{"formula": "β-Si3N4(0001) with 6.0 NH2 and 6.0 NH per nm²", "case": "band of the symmetric N-H stretch of hydrogen-bonded NH2 bonded to Si (one mode per cell) at the reacting site after the step N-H* + Si(nPr)(OMe)3 → N-Si(nPr)(OMe)2* + MeOH, 1.5 nm² cell", "xc": "rev-vdW-DF2", "remark": "the product may have lower forms", "bond length averaged over the stretching bonds [Å]": 1.024}
{"formula": "OH-terminated α-cristobalite SiO2(101) with 4.9 single Si-OH groups per nm²", "case": "band of the Mo-Cl stretch of Cl bonded to Mo (one mode per cell) at the reacting site after the step O-MoCl3(OH)* + H2O → O-MoCl2(OH)2* + HCl (earlier: MoCl5 binds at O-H and loses Cl as HCl, then H2O replaces the grafted group's Cl with OH, releasing HCl), cell covering 1.6 square nanometres", "xc": "GGA-PBEsol", "remark": "the product may have lower forms", "bond length averaged over the stretching bonds [Å]": 2.264}
{"formula": "a-InGaZnO4 (6.9 OH/nm²)", "case": "band of the Si-O stretch of O bonded to Ga and Si (one mode per cell) at the reacting site after the step O-SiH2(NHtBu)* + H2O → O-SiH2(OH)* + tBuNH2 (earlier: SiH2(NHtBu)2 binds at O-H and loses NHtBu as tBuNH2), cell covering 1.2 square nanometres", "xc": "rev-vdW-DF2", "remark": "one small patch, and a learned potential made the glass; the product may have lower forms", "bond length averaged over the stretching bonds [Å]": 1.626}
{"formula": "clean Ru(0001)", "case": "band of the symmetric Ru-O stretch of O bonded to three Ru (the higher in wavenumber of 2 such; one mode per cell) at the reacting site after the step RuO4 → RuO3* + O*, cell covering 1.0 square nanometres", "xc": "r2SCAN+rVV10", "remark": "the product may have lower forms", "bond length averaged over the stretching bonds [Å]": 1.982, "axial component of the bond's Cartesian interatomic force constant [eV/Å²]": 9.8}